Simulation summary

r2SCAN run on Al6CeZn3 (space group P-6m2) finished: net magnetization = 0.1 μ_B/atom
r2SCAN run on La2PbPd2 (space group P4/mbm) finished: mass density = 9.16 g/cm³, energy above the lowest-energy combination of other phases = -41 meV atom⁻¹, cohesive energy (E_coh) = 4.68 eV atom⁻¹, electronic density of states at the Fermi level N(E_F) = 0.52 per eV per atom
r2SCAN run on AlPtZr (space group P-62m) finished: mass density = 9.78 g/cm³, energy above the lowest-energy combination of other phases = -74 meV atom⁻¹, cohesive energy (E_coh) = 6.13 eV atom⁻¹, electronic density of states at the Fermi level N(E_F) = 0.65 per eV per atom
r2SCAN run on Sr4Ag2C6Se5 (space group P321) finished: formation enthalpy = -1.1 eV atom⁻¹
r2SCAN run on CGdRe2Si (space group Cmcm) finished: mass density = 12.10 g/cm³, energy above the lowest-energy combination of other phases = -35 meV atom⁻¹, cohesive energy (E_coh) = 6.79 eV atom⁻¹, electronic density of states at the Fermi level N(E_F) = 0.44 per eV per atom
r2SCAN run on RbPbThF7 (space group P21/m) finished: average volume per atom = 17 Å³/atom
HSE06 run on Cs2LaLuO4 (space group P-3m1) finished: computed band-gap energy = 4.2 eV
PBE run on Gd3CuS5 (space group Cmc21) finished: net magnetization = 0.8 μ_B/atom